amorphous InGaZnO4 of low density (5.53 g/cm³), O atom (bonded to 2 In and 1 Ga; 3.45 Å from the defect) at an O vacancy holding two H (charge 0; as two H on metals; the missing O was bonded to 4 In; nearest metals In at 2.1 Å, In at 2.3 Å, In at 2.3 Å, In at 2.5 Å and Zn at 3.5 Å) / HSE06 on r2SCAN geometries (remark: such values missed their lab check; a learned potential made the glass; the structure isn't a minimum in HSE06) / ¹⁷O NMR quadrupolar coupling parameter C_Q: 5.42 MHz
amorphous In-Ga-Zn oxide (In:Ga:Zn = 4:1:1), O atom (bonded to 2 In, 1 Ga and 1 Zn; 3.88 Å from the defect) at an O vacancy (charge +2; the missing O was bonded to 3 In and 1 Zn; nearest metals Zn at 2.1 Å, In at 2.4 Å, In at 2.7 Å, In at 2.8 Å and Ga at 3.2 Å) / r2SCAN meta-GGA (remark: such values missed their lab check; a learned potential made the glass; includes a lasting rearrangement of the glass) / ¹⁷O NMR quadrupolar coupling parameter C_Q: 2.42 MHz / quadrupole asymmetry parameter η: 0.40
indium gallium oxide (amorphous, 2 In per 1 Ga), O atom (bonded to 2 In and 2 Ga at 1.90 to 2.33 Å), undefected host, quenched structure no. 2 / r2SCAN meta-GGA (remark: such values missed their lab check; a learned potential made the glass) / ¹⁷O NMR quadrupolar coupling parameter C_Q: 2.28 MHz / quadrupole asymmetry parameter η: 0.87
amorphous In-Ga-Zn-O (In:Ga:Zn = 2:1:1), O atom (bonded to 2 In and 1 Ga; 3.99 Å from the defect) at an O vacancy (charge +2; the missing O was bonded to 4 In; nearest metals In at 2.1 Å, In at 2.5 Å, In at 2.6 Å, In at 2.7 Å and Zn at 3.6 Å) / r2SCAN meta-GGA (remark: such values missed their lab check; a learned potential made the glass) / ¹⁷O NMR quadrupolar coupling parameter C_Q: 4.86 MHz / quadrupole asymmetry parameter η: 0.17
amorphous In-Ga-Zn-O (In:Ga:Zn = 1:3:2), O atom (bonded to 1 In and 3 Zn; 3.70 Å from the defect) at interstitial H (charge +1; as a hydroxyl; nearest metals Zn at 2.5 Å, In at 2.7 Å, Zn at 2.8 Å, Ga at 3.0 Å and Zn at 3.0 Å) / LAK on r2SCAN geometries (remark: such values missed their lab check; a learned potential made the glass) / ¹⁷O NMR quadrupolar coupling parameter C_Q: 2.18 MHz
amorphous In-Ga-Zn-O (In:Ga:Zn = 3:1:1), O atom (bonded to 3 In and 1 Zn; 3.19 Å from the defect) at interstitial H (charge +1; as a hydroxyl; nearest metals In at 2.4 Å, In at 2.8 Å, Zn at 2.8 Å, In at 2.8 Å and In at 2.9 Å) / HSE06 on r2SCAN geometries (remark: such values missed their lab check; a learned potential made the glass) / ¹⁷O NMR quadrupolar coupling parameter C_Q: -2.24 MHz
amorphous In-Ga-Zn-O (In:Ga:Zn = 10:1:1), O atom (bonded to 4 In; 3.09 Å from the defect) at interstitial H (charge +1; as a hydroxyl; nearest metals In at 2.6 Å, In at 2.7 Å, In at 2.8 Å, Ga at 3.0 Å and In at 3.2 Å) / r2SCAN meta-GGA (remark: such values missed their lab check; a learned potential made the glass) / ¹⁷O NMR quadrupolar coupling parameter C_Q: 2.27 MHz / quadrupole asymmetry parameter η: 0.87
amorphous In-Ga-Zn-O (In:Ga:Zn = 4:2:3), O atom (neighbours Ga at 1.93 Å (which has 4 O), Zn at 1.94 Å (3 O), Zn at 2.00 Å (4 O), Zn at 2.16 Å (4 O); 2.61 Å from the defect) at an O vacancy (charge +2; the missing O was bonded to 2 In and 2 Zn; nearest metals Zn at 2.3 Å, In at 2.5 Å, Zn at 2.6 Å, In at 3.1 Å and In at 3.3 Å) / LAK on r2SCAN geometries (remark: such values missed their lab check; a learned potential made the glass) / ¹⁷O NMR quadrupolar coupling parameter C_Q: 1.86 MHz / quadrupole asymmetry parameter η: 0.59
indium gallium oxide (amorphous, 1 In per 1 Ga), O atom (bonded to 1 In and 2 Ga at 1.78 to 2.11 Å), undefected host, quenched structure no. 3 / r2SCAN with semicore states (remark: such values missed their lab check; a learned potential made the glass) / ¹⁷O NMR quadrupolar coupling parameter C_Q: 3.91 MHz
amorphous Ga-Zn oxide (Ga:Zn = 1:5), O atom (bonded to 2 Ga and 1 Zn; 3.82 Å from the defect) at an O vacancy (charge 0; the missing O was bonded to 4 Zn; nearest metals Zn at 1.5 Å, Zn at 1.6 Å, Zn at 2.3 Å, Zn at 2.4 Å and Zn at 3.6 Å) / LAK on r2SCAN geometries (remark: such values missed their lab check; a learned potential made the glass) / ¹⁷O NMR quadrupolar coupling parameter C_Q: 4.91 MHz
indium zinc oxide (amorphous, 2 In per 1 Zn), O atom (bonded to 2 In and 2 Zn; 2.83 Å from the defect) at an O vacancy holding one H (charge -1; as H on metal; the missing O was bonded to 3 In and 1 Zn; nearest metals Zn at 1.8 Å, In at 1.8 Å, In at 2.2 Å, Zn at 2.9 Å and In at 3.2 Å) / LAK on r2SCAN geometries (remark: such values missed their lab check; a learned potential made the glass; it may ionize in a larger cell; metals trap two of the electrons, and in HSE06 such forms are almost never as stable as charge +1) / ¹⁷O NMR quadrupolar coupling parameter C_Q: -3.08 MHz
amorphous In-Zn oxide (In:Zn = 1:1), O atom (bonded to 2 In and 1 Zn; 3.07 Å from the defect) at an O vacancy (charge +2; the missing O was bonded to 4 In; nearest metals In at 1.8 Å, In at 2.3 Å, In at 2.7 Å, In at 2.7 Å and In at 3.4 Å) / r2SCAN meta-GGA (remark: such values missed their lab check; a learned potential made the glass; the structure isn't a minimum in HSE06; includes a lasting rearrangement of the glass) / ¹⁷O NMR quadrupolar coupling parameter C_Q: 5.85 MHz / quadrupole asymmetry parameter η: 0.55
non-crystalline Ga2O3, O atom (bonded to 3 Ga; 2.68 Å from the defect) at an O vacancy (charge +2; the missing O was bonded to 3 Ga; nearest metals Ga at 2.4 Å, Ga at 2.5 Å, Ga at 2.6 Å, Ga at 3.5 Å and Ga at 3.5 Å) / LAK on r2SCAN geometries (remark: such values missed their lab check; a learned potential made the glass; includes a lasting rearrangement of the glass; the sign means little, as η is near 1) / ¹⁷O NMR quadrupolar coupling parameter C_Q: -5.36 MHz
non-crystalline In2O3, O atom (bonded to 3 In; 3.47 Å from the defect) at interstitial H (charge +1; as a hydroxyl; nearest metals In at 2.6 Å, In at 2.7 Å, In at 2.8 Å, In at 2.9 Å and In at 3.1 Å) / r2SCAN meta-GGA (remark: such values missed their lab check; a learned potential made the glass) / ¹⁷O NMR quadrupolar coupling parameter C_Q: 2.81 MHz / quadrupole asymmetry parameter η: 0.41
amorphous In-Ga-Zn-O (In:Ga:Zn = 1:3:6), O atom (bonded to 2 Ga and 1 Zn; to 2 Ga and 2 Zn without the defect; 3.04 Å from the defect) at an O vacancy (charge +2; the missing O was bonded to 1 In, 2 Ga and 1 Zn; nearest metals Zn at 2.3 Å, In at 2.6 Å, Ga at 2.8 Å, Ga at 2.9 Å and Ga at 3.1 Å) / HSE06 on r2SCAN geometries (remark: such values missed their lab check; a learned potential made the glass; the sign means little, as η is near 1) / ¹⁷O NMR quadrupolar coupling parameter C_Q: 4.58 MHz
amorphous In-Ga-Zn-O (In:Ga:Zn = 2:1:2), O atom (bonded to 2 In, 1 Ga and 1 Zn; 2.92 Å from the defect) at interstitial H (charge -1; as H on metal; nearest metals Zn at 1.8 Å, In at 1.9 Å, Zn at 2.4 Å, In at 3.3 Å and Zn at 3.4 Å) / HSE06 on r2SCAN geometries (remark: such values missed their lab check; a learned potential made the glass; usually not the lowest form at this charge) / ¹⁷O NMR quadrupolar coupling parameter C_Q: -2.18 MHz